Calculations on orthorhombic PrMgRh (Pnma) with DFT-r2SCAN yield a Pr 5d projected DOS at the Fermi level (states/eV per Pr atom) of 0.70 and a Rh 4d projected DOS at the Fermi level (states/eV per Rh atom) of 0.24.
With DFT-r2SCAN, we obtain for tetragonal Pd2Pt5Al (I4/mmm) a first-neighbor distance r(Pt–Al) of 2.71 Å, a NN Pt–Pt separation of 2.71 Å and a first-neighbor distance r(Pd–Pt) of 2.77 Å.